Formula & Method & Remark & Hf-C distance in the transition state (breaking bond) [Å] & Magnitude of the transition state's imaginary frequency (rigid slab) [cm-1] & Net Bader charge on the adsorbate in the transition state [e] & Zero-point correction to the forward barrier [eV] \\
\hline
reaction Hf(cyclo[CCHCHCHCH])Cl* → HfCl* + cyclo[CCHCHCHCH]* on Hf/N-terminated HfN(100) & rev-vdW-DF2 & the saddle is mainly another motion than the bond's breaking & 3.77 & 49 & -1.04 & -0.08 \\